Computed values

At the DD-PBE0 on HSE06 geometries level, a pair made of Mg on a lattice site and the vacancy in C (Fd-3m, No. 227) (charge -3, spin 1/2, about Ci symmetry, nucleus: Mg with 6 C at 2.05 to 2.07 Å, part of the defect, 2.06 Å from the atom with the most spin) (remark: the isotropic part lacks core polarization) shows a ²⁵Mg isotropic hyperfine coupling constant of 8.33 MHz and a ²⁵Mg axial hyperfine parameter b (A∥ = a + 2b) of -0.22 MHz.
At the PBEsol on HSE06 geometries level, a pair made of Mg incorporated on the Ga sublattice and a P vacancy in GaP (charge -3, spin 1/2, about Cs symmetry, nucleus: Mg with 3 P at 2.59 to 2.64 Å and 3 Ga at 2.80 to 2.95 Å, part of the defect, 2.94 Å from the atom with the most spin) (remark: the isotropic part lacks core polarization) shows a ²⁵Mg isotropic hyperfine coupling constant of -0.17 MHz and a ²⁵Mg axial hyperfine parameter b (A∥ = a + 2b) of -0.56 MHz.
At the HSE06 hybrid DFT level, a pair made of F incorporated on the O sublattice and N incorporated on the O sublattice in MgO (charge +1, spin 1/2, about C2 symmetry, nucleus: Mg with 5 O at 2.05 to 2.11 Å and 1 N at 2.17 Å, 2.17 Å from the atom with the most spin, mean of 2 alike) (remark: the isotropic part lacks core polarization) shows a ²⁵Mg isotropic hyperfine coupling constant of -4.48 MHz and a ²⁵Mg axial hyperfine parameter b (A∥ = a + 2b) of -1.78 MHz.
According to HSE06 hybrid DFT, a pair made of Mg incorporated on the Hf sublattice and Si incorporated on the Hf sublattice in monoclinic HfO2 (charge -1, spin 1/2, about C1 symmetry, nucleus: Mg with 6 O at 2.06 to 2.30 Å, part of the defect, 3.1 Å from the atom with the most spin) (remark: this charge is never the stable one; the isotropic part lacks core polarization) has a ²⁵Mg isotropic hyperfine coupling constant of 0.08 MHz and a ²⁵Mg axial hyperfine parameter b (A∥ = a + 2b) of -0.12 MHz.
At the DD-PBE0 on HSE06 geometries level, F on O's site next to Mg on Al's site in θ-Al2O3 (C2/m) (charge -1, spin 1/2, on the O site with 3 Al at a mean 1.83 Å and the Al site with 6 O at a mean 1.93 Å, about C1 symmetry, nucleus: Mg with 5 O at 1.97 to 2.16 Å and 1 F at 2.14 Å, part of the defect, 3.23 Å from the atom with the most spin) (remark: this charge is never the stable one; the isotropic part lacks core polarization) shows a ²⁵Mg isotropic hyperfine coupling constant of -3.10 MHz and a ²⁵Mg axial hyperfine parameter b (A∥ = a + 2b) of -0.45 MHz.